According to HSE06, Ir on Si's site in GeSi3 (P-4m2) (an ordered alloy, on the 1c site with 4 Si neighbours at a mean 2.36 Å) (remark: this method missed its lab check on levels) has a ZPL energy for electron capture by the +1 charge state of 0.47 eV.

According to r²SCAN+rVV10 with HSE06 band edges, a Mn_W center in 2H-WS2 (P6_3/mmc, No. 194) (remark: this method missed its lab check on levels) has a ZPL energy for hole capture by the -1 charge state of 0.90 eV, a relaxation energy E_rel (hole capture, initial charge -1) of 0.06 eV and a PL FWHM (300 K, hole capture, initial charge -1) of 0.13 eV.

At the r²SCAN with HSE06 band edges level, an Al_Nb center in zeta-Nb2O5 (remark: a charge may not be stable) shows a ZPL energy for electron capture by the -1 charge state of 2.89 eV, a lattice relaxation energy for electron capture by the -1 charge state of 1.10 eV, a mean phonon energy ħω for electron capture at q = -1 of 57 meV, a lower limit on the Huang–Rhys factor for electron capture by a center of charge -1 of 19.3, a classical electron capture barrier ΔE_b (initial charge -1) of 0.72 eV and a luminescence band width at 300 K for capture of an electron by the defect with charge -1 of 0.66 eV.

At the DD-RSH-CAM level, a Ta_Y center in YAG (Y3Al5O12) (Ia-3d, No. 230) shows a ZPL energy for hole capture by the +1 charge state of 4.51 eV, a relaxation energy E_rel (hole capture, initial charge +1) of 1.07 eV, an average vibrational quantum for hole capture by a center of charge +1 of 80 meV, a Huang–Rhys factor (lower bound) for hole capture in the +1 charge state of 13.4, a classical barrier height E_b for nonradiative h⁺ capture at q = +1 of 2.76 eV and an emission peak energy for radiative hole capture in charge state +1 of 3.44 eV.